First-principles data

MgMn2O3(01-12) (P-3m1, no. 164) by r2SCAN+U -> ionization potential (IP) 4.2 eV
LiGa2PN4 (I-4), (110) surface by DFT (r2SCAN) -> ionization potential (IP) 4.8 eV
LiAl2SbTe2 (I-4m2), (001) surface by r2SCAN+rVV10 -> ionization potential (IP) 4.0 eV
cubic aluminum fluoride(2 1 0) by DFT (r2SCAN) -> ionization potential (IP) 9.9 eV